Computed values

Task: estimate the r²SCAN result for C4GaTi8 (I4/m, No. 87).
Answer: D(E) averaged from about 0.4 eV below to about 0.4 eV above EF 0.552 states/eV per atom

Task: estimate the MS0 result for a neutral S-on-Se antisite defect in ordered ScSe0.25S0.75 (Cmmm, No. 65) (32-atom cell).
Answer: D(E) averaged from about 0.4 eV below to about 0.4 eV above EF 0.472 states/eV per atom

Q: What does HSE12+SOC give for a thin film exposing the (110) face of HfO2 (about 11 Å thick)?
A: The calculated energy band gap is 5.64 eV.

Task: estimate the r²SCAN result for Al2RuSc3 (P4/mmm, No. 123).
Answer: cell length a 3.309 Å and c 10.02 Å

Task: estimate the GGA-PBEsol result for KIBr (C2/m).
Answer: crystallographic density Dx 3.020 g/cm3, mean nearest-neighbour distance 3.028 Å, cell length a 9.090 Å, unit-cell parameter b 5.071 Å, c 12.44 Å and nearest-neighbor distance averaged over Br atoms 2.707 Å

Q: What does r²SCAN give for Al3Cd9Mn2 (C2, No. 5)?
A: The V/N is 20.2 Å^3/atom.

Task: estimate the vdW-DF-cx result for the (001) surface of SrMg4 (I4/m) (10.6 Å film) (remark: doubtful: it includes the strain energy of another functional's geometry).
Answer: surface energy per unit area 0.79 J m-2

Q: What does r²SCAN give for Mo2Ti2V3 (C2/m, No. 12)?
A: The V/N is 14.8 Å^3/atom.

Q: What does LDA give for the (001) AlSe2Y3 surface (Immm, No. 71) (6.3 Å film) (remark: doubtful)?
A: The D(E) averaged from about 0.2 eV below to about 0.2 eV above EF is 0.560 states/eV per atom.

Task: estimate the MS-PBEl result for a substitutional B impurity in AA-stacked graphite (C) (1 in 36) (remark: doubtful).
Answer: net spin magnetic moment per cell 0.200 μB and maximum spin magnetic moment on a single atom 0.014 μB

Task: estimate the vdW-DF2 result for Ge2Si13As (P1) (close pair) (remark: doubtful: it includes the strain energy of another functional's geometry).
Answer: defect pairing energy (negative when pairing is favourable) -0.268 eV

Task: estimate the rVV10 result for Bi substituting for S (site 3 of 4) in HfZr2TaS8 (C2/m) (1 in 16).
Answer: D(E) averaged from about 0.4 eV below to about 0.4 eV above EF 0.407 states/eV per atom

Q: What does HSE give for the (11-20) surface of Mg3TiRh4 (R-3m) (8.7 Å film)?
A: The D(E) averaged from about 0.2 eV below to about 0.2 eV above EF is 0.322 states/eV per atom.

Task: estimate the PBEsol+DMFT result for a neutral vacancy on the Pt sublattice (site 3 of 5) in CrMoPt14 (P4/mmm, No. 123) (32-atom cell) (remark: doubtful: differences from other cells or methods may come from unequal k-meshes, smearings or other settings).
Answer: maximum PM-phase persistent d-shell moment 3.484 μB and max. d-shell μ_inst 3.733 μB

Q: What does r²SCAN give for a neutral vacancy on the P sublattice in ordered MoAs0.5P0.5 (P-6m2, No. 187) (36-atom cell)?
A: The average outward displacement of the defect's nearest neighbors is 0.024 Å and the maximum host-atom displacement is 0.060 Å.

Q: What does r²SCAN give for HfSe8SnTa2 (P2/m, No. 10)?
A: The D(E) averaged from about 0.4 eV below to about 0.4 eV above EF is 0.217 states/eV per atom.

Q: What does TM give for the (100) ordered Mg0.5Hg0.5Se surface (Pna21, No. 33) (7.4 Å film)?
A: The EA is 4.16 eV.

Task: estimate the r²SCAN+rVV10 result for Zn-site Se (site 2 of 5) in SZn (Cm, No. 8) (1 in 15).
Answer: substitutional energy 3.95 eV

Task: estimate the GGA-PBEsol result for Y6NiGe2 (P-62m).
Answer: C33 90.88 GPa, C44 42.43 GPa, largest normal-mode wavenumber at the simulation cell's Brillouin-zone center 174.7 cm⁻¹, Poisson's ratio from the Hill-averaged bulk and shear moduli 0.317, vL (polycrystal) 4.272 km s⁻¹ and aggregate shear-wave velocity VS 2.212 km s⁻¹

Q: What does r²SCAN give for the (11-20) AlHf4N2Zn surface (P-6m2, No. 187) (8.0 Å film)?
A: The D(E) averaged from about 0.2 eV below to about 0.2 eV above EF is 0.535 states/eV per atom.

Q: What does GGA-PBEsol give for C-site Ge (next to 4 Ta and 2 W) in C6Ta5W (C2/m, No. 12) (1 in 18)?
A: The D(E) averaged from about 0.4 eV below to about 0.4 eV above EF is 0.364 states/eV per atom.

Task: estimate the r²SCAN result for CuInSe4Si (I-4, No. 82).
Answer: cell length a 5.835 Å and c 10.36 Å

Q: What does HSE give for Cu-site Pt in AgCuGeHgS4 (I-4, No. 82) (1 in 4) (remark: doubtful)?
A: The substitutional energy is 1.96 eV.

Q: What does rev-vdW-DF2 give for BaBi2Mg2 (I4/mmm, No. 139)?
A: The calculated largest spacing between adjacent energy levels near the Fermi level is 0.250 eV and the calculated highest occupied to lowest unoccupied eigenvalue gap is 0.250 eV.